Simulation summary

formula, space group, case, functional, remark, γ_surf [J m-2], experiment
rocksalt SrS, -, "(110) surface plane, 6.4 Å slab", PET-OMAD-S+D3(BJ) (machine-learned potential), -, 1.21, -
CuCoSi2, Pmn21, "(100) surface plane, 8.5 Å slab", DFT-PBEsol, -, 1.97, -
AlCu2Ni, R-3m, "(11-20) surface plane, 3.9 Å slab", DFT-PBEsol, -, 1.77, -
SnCs2Br2I4, Imm2, "(110) surface plane, 20.6 Å slab", PET-OMat-S (machine-learned potential), -, 0.02, -
Sn2Sb2SeTe4, Cm, "(010) surface, 9.1 Å film", PET-MAD-S 1.6 (machine-learned potential), -, 0.21, -
ScAlO3, R3c, "(11-20) surface, 10.2 Å film", DFT-PBEsol, doubtful: it includes the strain energy of another functional's geometry, 1.82, -
ZrO2, Pca21, "(100) surface plane, 7.9 Å slab", DFT-PBEsol, -, 1.36, "ZrO2 (monoclinic, P21/c): mean surface energy = 1.9 J/m² (surface enthalpy, derived from experimental data)"
cubic InP, F-43m, "(110) surface plane, 6.2 Å slab", DFT (LDA), -, 0.84, "surface energy = 0.86 J/m² ((110) face, fracture surface energy)"